First-principles data

[DFT (PBEsol)] MnFe11Pt2Pd2 (Amm2, #38), -1.6% (100) biaxial strain: longest center-to-vertex distance in the Pd coordination polyhedron = 2.669 Å, strain perpendicular to the (100) plane = 2.090 %
[r2SCAN meta-GGA] PdPt4 (C2/m, #12), under uniaxial strain of -1% in the [010] direction: longest center-to-vertex distance in the Pd coordination polyhedron = 2.798 Å, mean ε_trans = 0.392 %
[r2SCAN meta-GGA] NbPdSi (Pnma, #62), -1.2% (010) biaxial strain: longest center-to-vertex distance in the Pd coordination polyhedron = 2.482 Å, strain perpendicular to the (010) plane = 1.467 %
[r2SCAN meta-GGA] Mg2PtPd3 (Cmmm), +1.5% biaxial strain in the (001) plane: longest center-to-vertex distance in the Pd coordination polyhedron = 2.929 Å, strain perpendicular to the (001) plane = -2.322 %
[r2SCAN meta-GGA] Pd3Se4 (C2/m, #12), under uniaxial strain of -1.5% in the [100] direction: longest center-to-vertex distance in the Pd coordination polyhedron = 2.926 Å
[r2SCAN meta-GGA] Mg2Ag3PdAl4 (P1): longest center-to-vertex distance in the Pd coordination polyhedron = 3.053 Å
[DFT (PBEsol)] FePd2Ni (P2/m, #10), at p = 8 GPa: longest center-to-vertex distance in the Pd coordination polyhedron = 2.643 Å, ΔV/V0 = -3.527 %
[r2SCAN meta-GGA] LuPdAl (Pnma, #62), under uniaxial strain of -1.5% in the [001] direction: longest center-to-vertex distance in the Pd coordination polyhedron = 3.033 Å, mean ε_trans = 0.573 %
[r2SCAN meta-GGA] PdInF6 (P-1, #2), under uniaxial strain of +2.4% in the [100] direction: longest center-to-vertex distance in the Pd coordination polyhedron = 2.135 Å, mean ε_trans = -0.488 %
[r2SCAN meta-GGA] PdNiGe2 (P21/m, #11), at p = 6 GPa: longest center-to-vertex distance in the Pd coordination polyhedron = 2.893 Å, ΔV/V0 = -3.744 %
[r2SCAN meta-GGA] Y2Pt3Pd3 (Pmmm), +1% biaxial strain in the (001) plane: longest center-to-vertex distance in the Pd coordination polyhedron = 2.914 Å, strain perpendicular to the (001) plane = -1.250 %
[r2SCAN meta-GGA] Y3Cu2Pd2Ga4 (Cm, #8), +4.5% (001) biaxial strain: longest center-to-vertex distance in the Pd coordination polyhedron = 3.285 Å, strain perpendicular to the (001) plane = -5.114 %